OFR2 gives Al5Hf3 (Pmmm) (at the lattice parameters of Hf3Ga5) an electronic density of states near the Fermi level (within about 0.2 eV) of 0.477 states/eV per atom.

HSE06 predicts that Al2CuPtTi2 (P-6m2) (uniaxial strain ε = -2.4% along [1-100]) has a volume per atom of 15 A^3/atom.

AM05 predicts that AsHfSbZr (P3m1) has an electronic density of states near the Fermi level (within about 0.4 eV) of 0.294 states/eV per atom.

vdW-DF2 predicts that CoIrRu4 (P3m1) (uniaxial strain ε = -1.6% along [11-20]) has a net spin moment of 0.2 μ_B/atom.